DFT results

crystal  system  functional  remark  O–Si bond length [Å]  d(O–Ru_ads) [Å]
amorphous SiO2 with 4.1 OH per nm²  surface O atom (bonded to Si, and to Ru of the adsorbate; 1.1 Å below the adsorbate-free surface's top heavy atom; one of 2 alike) beside the adsorbed product of the step O-H* + O-Ru(EtCp)* → (O)2Ru* + EtCpH (earlier: Ru(EtCp)(dmpd) binds at O-H and loses dmpd as Hdmpd; dmpd = 2,4-dimethylpentadienyl), coverage 0.69 per nm²  r2SCAN+rVV10  one small patch, and a learned potential made the glass; the surface is metastable, as it has a lower form; the product may have lower forms  1.60  1.93